First-principles data

W on Ga's site near the interface of amorphous Al2O3 on β-Ga2O3(-201), 0.3 Å into the β-Ga2O3 from interface 1 / TASK (remark: one site in one model; one charge is only metastable) / ε(+1/0) above the β-Ga2O3 valence band maximum: 4.28 eV